{"compound": "β-Al1.5In0.5O3/β-AlGaO3 on β-Ga2O3(−201)", "method": "a dielectric-dependent hybrid with spin–orbit coupling", "remark": "this method failed a lab check: barrier for holes", "hole barrier from the first layer into the second [eV]": 0.129}
{"compound": "SnO/WSe2 vdW heterojunction", "method": "r2SCAN+rVV10 with HSE06 band edges", "electron barrier from the lower sheet into the upper [eV]": 1.32}